| compound | space group | system | functional | remark | result | experiment |
|---|---|---|---|---|---|---|
| SrCa2O3 | I4/mmm | - | HSE | - | theoretical Eg 5.04 eV | - |
| Mn4AlBi2Sb2 | P42/m | - | r²SCAN | - | net spin moment 1.67 μB per atom | - |
| C5TaTi2W2 | R-3m, no. 166 | - | r²SCAN | - | ΔHf -0.44 eV/atom | - |
| Fe24S47Te | Pm, no. 6 | - | r²SCAN | - | crystal density 5.03 g cm⁻³; E_hull (compound itself excluded from the hull) 20 meV per atom; atomisation energy per atom 3.99 eV/atom | - |
| Al2Cu2Ge(02-21) | P-3m1, no. 164 | - | r²SCAN | - | surface formation energy 0.68 J/m2 | - |
| pyrite-type MgSe2 | Pa-3 | - | r2SCAN+rVV10 | - | shear modulus μ 35 GPa; Young's modulus of elasticity 87 GPa | - |
| C5TaTi4 | I4/m, no. 87 | slab: large | RPBE | - | H adsorption energy (RPBE) -0.15 eV | - |
| Cu3HfO19Ta6 | P6_3/m, no. 176 | - | r²SCAN | the magnetic order is undecided | maximum local magnetic moment 0.26 μB; Js 0.03 T; absolute spin polarisation at the Fermi level 100 %; magnetic energy difference ΔE = E_other − EFM (lowest-energy other order) 0.0 meV per magnetic atom | - |
| MoTeSe | P63mc | - | r2SCAN+rVV10 | - | ΔHf -0.51 eV/atom | - |
| La7Nb | Fm-3m, no. 225 | - | LDA | - | shear modulus μ 19 GPa; Young's modulus of elasticity 49 GPa | - |
| La3NTe | Pnma, no. 62 | - | GGA-PBEsol | the magnetic order is undecided | net spin moment 0.08 μB per atom | - |
| Ag2GeHgSeTe3 | Cm, no. 8 | - | r2SCAN+rVV10 | - | shear modulus μ 12 GPa; Young's modulus of elasticity 32 GPa | - |
| BrCeTe | Pnma, no. 62 | - | r2SCAN+rVV10 | the magnetic order is undecided | maximum local magnetic moment 1.02 μB; Js 0.11 T; magnetic energy difference ΔE = E_other − EFM (lowest-energy other order) 0.0 meV per magnetic atom | - |
| CuMgO2 | Cmme, no. 67 | - | r2SCAN+U+rVV10 | - | maximum local magnetic moment 0.63 μB; Js 0.00 T; magnetic energy difference ΔE = E_other − EFM (lowest-energy other order) -101 meV per magnetic atom | - |
| Bi3IO2S2 | I4mm, no. 107 | - | r2SCAN+D4 | - | mean atomic volume 23.0 A^3/atom | - |
| ClTeY | Pnma, no. 62 | - | r²SCAN | - | ΔHf -2.04 eV/atom | - |
| Ca2GeI2Sr | C2, no. 5 | - | r2SCAN+rVV10 | - | net spin moment 0.00 μB per atom | - |
| Be3Cr2Si(100) | P4_332, no. 212 | - | r²SCAN | - | surface formation energy 2.38 J/m2 | - |
| Au6CuPt | Fm-3m, no. 225 | - | r²SCAN | - | ΔHf 0.00 eV/atom | - |
| ZnAl2P2S | P3m1 | - | r²SCAN | - | crystal density 2.92 g cm⁻³; E_hull (compound itself excluded from the hull) 2 meV per atom; atomisation energy per atom 3.89 eV/atom | - |
| CaCu4Pt(11-20) | P-6m2, no. 187 | - | r²SCAN | - | surface formation energy 1.42 J/m2 | - |
| As7In8NS32(111) | P-4, no. 81 | - | r2SCAN+rVV10 | may be polar | surface formation energy 0.43 J/m2 | - |
| rutile-type O2Zr | - | - | r2SCAN+rVV10 | - | crystal density 5.33 g cm⁻³; E_hull (compound itself excluded from the hull) 74 meV per atom; atomisation energy per atom 7.62 eV/atom | O2Zr (monoclinic, P21/c): cohesive energy = 7.562 eV per atom (0 K); O2Zr (phase not stated): density = 6.1 g/cm³ (structural zirconia ceramic) |
| Br4Cs2HfS | P4/mmm, no. 123 | - | HSE | - | theoretical Eg 3.41 eV | - |
| gamma-MoC | P-6m2 | (21-30) surface | LDA | - | surface formation energy 4.00 J/m2 | - |
| Cr2GeO13Sb4 | P-1, no. 2 | - | r2SCAN+U | - | net spin moment 0.00 μB per atom | - |
| Cu3La3Se2Sn2 | I2_13, no. 199 | - | r²SCAN | - | ΔHf -0.94 eV/atom | - |
| AsMgPd2 | Pnma, no. 62 | - | r²SCAN | - | crystal density 7.78 g cm⁻³; E_hull (compound itself excluded from the hull) 15 meV per atom; atomisation energy per atom 3.77 eV/atom; electronic DOS g(EF) 0.27 per eV per atom | - |
| YCrO4 | I41/amd | - | HSE | - | theoretical Eg 2.24 eV | - |
| CaPaSb2 | R-3m, no. 166 | - | r²SCAN | - | crystal density 6.63 g cm⁻³; E_hull (compound itself excluded from the hull) -18 meV per atom; atomisation energy per atom 4.34 eV/atom; electronic DOS g(EF) 0.16 per eV per atom | - |
| ScNbGe | P4/nmm | - | r²SCAN | - | net spin moment 0.21 μB per atom | - |
| Ge4Hf5(021) | Pnma, no. 62 | - | r²SCAN | - | surface formation energy 1.85 J/m2 | - |